{"compound": "WSiC2", "space_group": "P63mc", "system": "-2% biaxial strain in the (0001) plane", "method": "DFT (PBEsol)", "average DOS within approximately ±0.2 eV of the Fermi level [states/eV per atom]": 0.427, "average in-plane stress (σ_xx + σ_yy)/2 (tensile > 0) [GPa]": -10.67}
{"compound": "monoclinic In3N2P", "space_group": "Cm", "method": "MS2", "mean atomic volume [Å³ per atom]": 19}
{"compound": "orthorhombic TiWO5", "space_group": "Amm2", "system": "(001) plane strained biaxially by +2.4%", "method": "DFT (PBEsol)", "mean atomic volume [Å³ per atom]": 13}
{"compound": "layered perovskite KLaTiO4", "method": "DFT (PBEsol)", "E_form [eV atom⁻¹]": -3.1}
{"compound": "trigonal In8Te2Se3S3", "space_group": "P3m1", "system": "ε_[1-100] = +0.8%, uniaxial", "method": "PBE+D3(BJ)", "⟨ε_⊥⟩ [%]": -0.215}
{"compound": "hexagonal VReSe4", "space_group": "P-6m2", "system": "external pressure of 4.5 GPa", "method": "DFT-LDA", "average DOS within approximately ±0.2 eV of the Fermi level [states/eV per atom]": 0.831, "maximum spin magnetic moment on a single atom [μB]": 0.000}
{"compound": "delafossite CuRhO2", "space_group": "R-3m", "system": "ε_[1-100] = -0.8%, uniaxial", "method": "optB88-vdW", "remark": "doubtful", "m_h* (harmonic average over directions) [m0]": 2.025}
{"compound": "Sb2SeTe2", "space_group": "C2/m", "method": "PET-OMAD-S+D3(BJ) (machine-learned potential)", "G_Hill [GPa]": 15.43, "VRH Young's modulus [GPa]": 41.19, "polycrystalline Poisson's ratio ν (Hill average)": 0.335}
{"compound": "orthorhombic InAlN2", "space_group": "Pna21", "method": "DFT (PBE)", "crystallographic density D_x [g/cm^3]": 5.400, "average nearest-neighbor distance [Å]": 1.970, "unit-cell parameter a [Å]": 5.762, "lattice parameter b [Å]": 6.698, "c-axis length [Å]": 5.412, "minimum In–neighbor distance d_min [Å]": 2.171}
{"compound": "monoclinic Si4GeSn3", "space_group": "Cm", "system": "(001) plane strained biaxially by -3%", "method": "r2SCAN meta-GGA", "longest Sn–neighbour distance in the first coordination sphere [Å]": 2.698, "strain perpendicular to the (001) plane [%]": 2.356}
{"compound": "cubic Ca2AuAs", "space_group": "Fm-3m", "method": "DFT (PBEsol)", "softest optical mode frequency at q = 0 (negative if unstable) [cm⁻¹]": 64.24}
{"compound": "orthorhombic TaWTi2Si4", "space_group": "Pmm2", "system": "(100)-plane biaxial strain: +2%, cell clamped out of plane", "method": "DFT (PBE)", "average DOS within approximately ±0.2 eV of the Fermi level [states/eV per atom]": 0.494}